| Compound | Case | Functional | Remark | Result |
|---|---|---|---|---|
| P-4m2 Si3Ge with 1.9×10²⁰ Al atoms/cm³ occupying 0.521% of the Si positions | ordered alloy, periodic array of neutral dopants, site beside 2 Si and 2 Ge, at the undoped r2SCAN lattice, a competing form, moved to the site beside 4 Si, site symmetry -42m | DFT-r2SCAN | not checked against measurements | energy relative to the preferred form with site symmetry mm2 0.18 eV; mean nearest-neighbor distance of Al 2.420 Å; displacement of Al from the lattice site 0.00 Å |
| 2H-WSe2 (P63/mmc) with a substitutional Ru_W density of 6.7×10²⁰ cm⁻³ (4.17% of the W sublattice) | bulk layered crystal, periodic array of neutral dopants, at the undoped r2SCAN+rVV10 lattice, a competing form, site symmetry -6m2 | r2SCAN+rVV10 | not checked against measurements | energy relative to the preferred form with site symmetry mm2 0.26 eV; mean nearest-neighbor distance of Ru 2.497 Å; displacement of Ru from the lattice site 0.00 Å; magnetic moment per dopant 1.99 μB |